r²SCAN gives Ti$_{3}$Te (Pm-3n) (spin polarization neglected) a compression modulus of 125 GPa.
r²SCAN predicts that Pb$_{2}$Y (Cmcm) has a compression modulus of 57 GPa.
GGA-PBE gives Be$_{2}$Ni$_{2}$As (P-3m1) a compression modulus of 138 GPa.
r²SCAN gives Rb2OsO4 (I4/mmm) a compression modulus of 73 GPa.
GGA-PBE gives Y3Ir2Pt2Ga4 (Immm) a compression modulus of 119 GPa.
r2SCAN+rVV10 predicts that PtHgS$_{2}$ (C2/m) has a compression modulus of 43 GPa.
GGA-PBE predicts that IrLaSi$_{3}$ (I4mm) has a compression modulus of 123 GPa.
GGA-PBE gives B2 MgTm (Pm-3m) a compression modulus of 45 GPa.
GGA-PBE predicts that Ir$_{3}$V (Pm-3m) has a compression modulus of 322 GPa.
GGA-PBE predicts that Mg$_{7}$Gd (Cmcm) has a compression modulus of 37 GPa.
r²SCAN predicts that GdPt2 (P63/mmc) has a compression modulus of 171 GPa.
r2SCAN+rVV10 predicts that V$_{2}$TlCs$_{3}$O$_{6}$F$_{2}$ (P-3m1) has a compression modulus of 29 GPa.
r²SCAN predicts that Ni$_{17}$Gd$_{2}$ (R-3m) has a compression modulus of 172 GPa.
r²SCAN gives MoLiO$_{2}$ (P2$_{1}$/m) a compression modulus of 162 GPa.
r²SCAN gives MgAu3 (Pm-3m) a compression modulus of 126 GPa.
r²SCAN gives PdMo$_{2}$B$_{3}$ (Cmcm) a compression modulus of 291 GPa.